Computed values

Within HSE12, a (101)-cut slab of Ag2 Cu3 (about 8 Å thick, with indium in place of the outermost silver) is found to have a theoretical bandgap energy of 0.0 eV.
KRhS2 [C2/m] was studied in DD-PBE0, where its theoretical bandgap energy equals 1.9 eV.